Simulation summary

* CrCo2Zn2 [I4/mmm, no. 139]: r²SCAN unscreened free-electron (Drude) plasma energy 3.67 eV, smallest eigenvalue of the unscreened plasma frequency tensor 1.51 eV, lowest plasmon energy ħω_pl 14.54 eV, αs (opaque sample) 43 %, luminous transmittance T_lum for a 10 nm thin film 13 %, bandwidth of hyperbolic dispersion 0.07 eV
* TaCuAu4 [P4/mmm, no. 123]: r²SCAN unscreened free-electron (Drude) plasma energy 6.20 eV, smallest eigenvalue of the unscreened plasma frequency tensor 4.81 eV, localized surface plasmon resonance quality factor −ε1/ε2 at 633 nm 0.87, αs (opaque sample) 30 %, luminous transmittance T_lum for a 10 nm thin film 34 %, bandwidth of hyperbolic dispersion 0.00 eV
* V5Ga2C3 [R-3m, no. 166]: r²SCAN unscreened free-electron (Drude) plasma energy 3.54 eV, smallest eigenvalue of the unscreened plasma frequency tensor 1.54 eV, αs (opaque sample) 46 %, luminous transmittance T_lum for a 10 nm thin film 23 %, average interband ε₂ between 800 and 2500 nm 30
* HfTiN [Cmmm]: r²SCAN unscreened free-electron (Drude) plasma energy 3.81 eV, smallest eigenvalue of the unscreened plasma frequency tensor 2.90 eV, lowest plasmon energy ħω_pl 14.92 eV, αs (opaque sample) 48 %, luminous transmittance T_lum for a 10 nm thin film 28 %, bandwidth of hyperbolic dispersion 0.00 eV
* Ba2Au3Al5 [Ibam]: r²SCAN unscreened free-electron (Drude) plasma energy 3.73 eV, smallest eigenvalue of the unscreened plasma frequency tensor 3.30 eV, lowest plasmon energy ħω_pl 11.48 eV, localized surface plasmon resonance quality factor −ε1/ε2 at 633 nm 0.56, αs (opaque sample) 37 %, luminous transmittance T_lum for a 10 nm thin film 34 %
* ThRuHg [Cmcm, no. 63]: r²SCAN unscreened free-electron (Drude) plasma energy 3.53 eV, smallest eigenvalue of the unscreened plasma frequency tensor 2.49 eV, lowest plasmon energy ħω_pl 12.63 eV, localized surface plasmon resonance quality factor −ε1/ε2 at 633 nm 0.04, αs (opaque sample) 39 %, luminous transmittance T_lum for a 10 nm thin film 22 %
* HoNiP [P63/mmc, no. 194]: r²SCAN unscreened free-electron (Drude) plasma energy 3.64 eV, smallest eigenvalue of the unscreened plasma frequency tensor 3.15 eV, lowest plasmon energy ħω_pl 17.68 eV, localized surface plasmon resonance quality factor −ε1/ε2 at 633 nm 0.13, αs (opaque sample) 54 %, luminous transmittance T_lum for a 10 nm thin film 42 %
* SrCoZn3 [Pm-3m]: r²SCAN unscreened free-electron (Drude) plasma energy 3.45 eV, lowest plasmon energy ħω_pl 12.46 eV, localized surface plasmon resonance quality factor −ε1/ε2 at 633 nm 0.15, αs (opaque sample) 50 %, luminous transmittance T_lum for a 10 nm thin film 36 %, average interband ε₂ between 800 and 2500 nm 17